{"formula": "orthorhombic Pd3Ir3ScY5", "sg": "#44", "xc": "r²SCAN+SOC", "computed bandgap [eV]": 0.00}